Simulation summary

1. BN [F-43m], vanadium (V, which isn't a vacancy) on B's site, charge 0, spin 1, about Td symmetry: PBEsol on HSE06 geometries net spin on all the B atoms 0.15 electrons, net spin on all the N atoms 0.12 electrons, net spin on all the V atoms 1.72 electrons